Computed values

[revPBE] HfTiGeSiO8 in Pm (remark: doubtful: it includes the strain energy of another functional's geometry): excess enthalpy over a mechanical mixture of Pm HfGe₂SiO₈ and Pm HfTi₂SiO₈ = -4.426 meV/atom